First-principles data

According to PBEsol, the Co-Pt-Cu compound Co2PtCu3 [Amm2, orthorhombic] has a calculated density of 11.77 g cm⁻³, a ⟨dNN⟩ of 2.461 Å, an a of 4.173 Å, a lattice parameter b of 2.595 Å, a lattice parameter c of 13.12 Å and an avg. distance from Cu to its 12 NNs of 2.559 Å. At the r2SCAN+rVV10 level, CaPbTl2Se2Br2 [R3m, rhombohedral] (2/2 SL) shows a calculated density of 6.374 g cm⁻³, a ⟨dNN⟩ of 3.024 Å, an a of 4.287 Å, a lattice parameter c of 95.65 Å, an avg. distance from Ca to its 6 NNs of 2.958 Å and an avg. distance from Pb to its 6 NNs of 3.062 Å. At the r2SCAN level, ordered Hf0.5Zr0.5B2 [P6/mmm, hexagonal] (1/1 SL) shows a calculated density of 8.591 g cm⁻³, a ⟨dNN⟩ of 2.056 Å, an a of 3.151 Å, a lattice parameter c of 7.033 Å, an avg. distance from Hf to its 12 NNs of 2.511 Å and an avg. distance from Zr to its 12 NNs of 2.550 Å. At the HSE06 level, LiCuAl2Se2S2 [C2] (1 + 1 superlattice) shows a calculated density of 3.484 g cm⁻³, a ⟨dNN⟩ of 2.326 Å, an a of 7.823 Å, a lattice parameter b of 10.65 Å, a lattice parameter c of 5.523 Å and a β (conventional cell) of 134.1 deg. According to PBEsol, ordered EuZnSi0.5Ge0.5 [P-6m2, hexagonal] (1/1 SL) has a calculated density of 7.040 g cm⁻³, a ⟨dNN⟩ of 2.685 Å, an a of 4.231 Å, a lattice parameter c of 8.147 Å, an avg. distance from Si to its 3 NNs of 2.443 Å and an avg. distance from Ge to its 3 NNs of 2.443 Å. According to r2SCAN, the Ti-Ni-In compound TiNiIn [P63/mmc, hexagonal] has a calculated density of 7.824 g cm⁻³, a ⟨dNN⟩ of 2.626 Å, an a of 4.456 Å, a lattice parameter c of 5.465 Å and an avg. distance from Ni to its 11 NNs of 2.787 Å. According to r2SCAN, the lithium tungsten sulfide Li2WS3 [R-3c, rhombohedral] has a calculated density of 5.343 g cm⁻³, a ⟨dNN⟩ of 2.457 Å, an a of 6.074 Å, a lattice parameter c of 17.15 Å and an avg. distance from W to its 6 NNs of 2.435 Å. According to r2SCAN, the lutetium scandium selenide LuScSe4 [P4/nmm, tetragonal] (4/4 SL) has a calculated density of 6.994 g cm⁻³, a ⟨dNN⟩ of 2.836 Å, an a of 3.982 Å, a lattice parameter c of 32.09 Å, an avg. distance from Lu to its 9 NNs of 2.957 Å and an avg. distance from Sc to its 9 NNs of 2.908 Å. At the r2SCAN level, the Y-Rh compound YRh [P63/mmc, hexagonal] shows a calculated density of 7.217 g cm⁻³, a ⟨dNN⟩ of 2.823 Å, an a of 4.204 Å, a lattice parameter c of 5.768 Å and an avg. distance from Rh to its 8 NNs of 2.838 Å. At the r2SCAN level, the iron nitride FeN2 [Pnnm, orthorhombic] shows a calculated density of 6.174 g cm⁻³, a ⟨dNN⟩ of 1.522 Å, an a of 3.814 Å, a lattice parameter b of 4.601 Å, a lattice parameter c of 2.570 Å and an avg. distance from Fe to its 6 NNs of 1.949 Å. At the r2SCAN level, BaSiGe [P2/c, monoclinic] (2/2 SL) shows a calculated density of 4.932 g cm⁻³, a ⟨dNN⟩ of 2.755 Å, an a of 5.381 Å, a lattice parameter b of 8.305 Å, a lattice parameter c of 7.172 Å and a β (conventional cell) of 90.12 deg. According to HSE06, the thorium tin lead sulfide Th2SnPbS6 [P-1, triclinic] (2/2 SL) has a calculated density of 6.410 g cm⁻³, a ⟨dNN⟩ of 2.748 Å, an a of 7.992 Å, a lattice parameter b of 8.099 Å, a lattice parameter c of 8.556 Å and an avg. distance from Sn to its 6 NNs of 2.950 Å.